Simulation summary

SevenNet-0+D3(BJ) (machine-learned potential) predicts that monoclinic HfGeO4 (hafnium germanate) (C2/m) (remark: without LO-TO splitting) has a highest optical phonon frequency at Γ of 905 cm⁻¹.